Simulation summary

LaZr₃N₅ (space group Cm) | r2SCAN meta-GGA | net magnetic moment μ: 0.00 μB per atom
TbNbC₂ (space group R-3m) | r2SCAN meta-GGA (remark: 4f moments left out) | net magnetic moment μ: 0.00 μB per atom
rock-salt lead telluride (space group Fm-3m) | r2SCAN+rVV10 | net magnetic moment μ: 0.00 μB per atom
lithium tungstate (space group I-42d) | PBE0 | net magnetic moment μ: 0.00 μB per atom
rock-salt cerium arsenide | r2SCAN meta-GGA (remark: the magnetic order is undecided) | net magnetic moment μ: 0.00 μB per atom
calcium gallate (space group P2₁/m) | r2SCAN meta-GGA | net magnetic moment μ: 0.00 μB per atom
Ni2Cu2Be3Ge (space group P4/mmm) | r2SCAN meta-GGA | net magnetic moment μ: 0.00 μB per atom
YZrSb (space group I4/mmm) | r2SCAN+rVV10 | net magnetic moment μ: 0.11 μB per atom